Computed values

According to DFT (r2SCAN), the (100) surface of Y2Ni2Ge (Immm) (8.2 Å film) has an electron work function of 3.46 eV.
According to DFT (LDA), an isolated sheet of TiSSe has an electron work function of 5.72 eV.
According to DFT-PBE, a rock-salt TiN(110) slab (Fm-3m) (10.4 Å thick) has an electron work function of 3.15 eV. In experiments on TiN (Fm-3m), the work function is 3.74 eV.
At the PW91 level, a face-centered cubic Rh(001) slab (7.7 Å thick) (remark: doubtful: it includes the strain energy of another functional's geometry) shows an E_surf of 2.38 J/m².
At the DFT-PBE level, the (001) face of baddeleyite (ZrO2) (5.2 Å thick) (remark: doubtful: it includes the strain energy of another functional's geometry) shows an E_surf of 1.15 J/m². Experimentally, ZrO2 (monoclinic, P21/c) has a mean surface energy of 3.4 J/m² (surface enthalpy, anhydrous surface, averaged over facets, calorimetry on nanoparticles).
According to DFT-PBEsol, Sc2AsPO8 (I-4m2) has an average electronic part of the relative permittivity of 4.022, a static refractive index n(0) averaged over directions of 2.006 and an optical anisotropy Δn (ne − no) of 0.157.
According to DFT (r2SCAN), neutral Co_{Mo} in Ta-Mo-Co-Ni compound TaMoCo3Ni3 (Amm2) (32-atom cell, chemical potentials of the pure elements) (remark: doubtful: it includes the strain energy of another functional's geometry) has an E_form of -0.02 eV.
At the DFT (r2SCAN) level, Pb4Te3Se (Pmmm) shows a calculated energy band gap of 0.67 eV.
At the DFT (r2SCAN) level, neutral Ni_{Al} (next to 10 Al and 2 Ni) in Ni-Al compound NiAl5 (P2/m) (Al-rich limit, 36-atom supercell) shows an E_form of -0.05 eV.
According to DFT-PBEsol, pyrite TiO2 has an E_form of -2.95 eV per atom. When TiO2 (phase not stated) is measured, the formation enthalpy is -944.7 kJ/mol (298 K).
At the rev-vdW-DF2 level, the (001) surface of MgCuAs (P4/nmm) (6.2 Å film) shows an electron work function of 3.54 eV.
At the DFT-PBE level, the (11-20) face of titanium molybdenum carbide (TiMoC) (P3m1) (6.0 Å thick) shows an electron work function of 3.54 eV.
At the HSE06@PBE level, a Ga3PAs2(100) slab (I-4m2) (4.0 Å thick) shows an EA of 3.37 eV.
According to DFT-PBEsol, the (111) face of cuprite (Cu2O) (7.3 Å thick) has an EA of 4.29 eV. Measurements on Cu2O (cuprite, Pn-3m) find an electron affinity of 3.1 eV (300 K, approximate value).
According to MACE-MPA-0 (machine-learned potential), GeSn3O8 (R3m) has a volume of 27.7 Å^3/atom.
At the LDA+U level, an isolated sheet of cadmium manganese chloride (CdMnCl4) (C2/m) (1 monolayer) (remark: doubtful) shows a harmonic mean of the directional hole effective masses of 1.121 m0.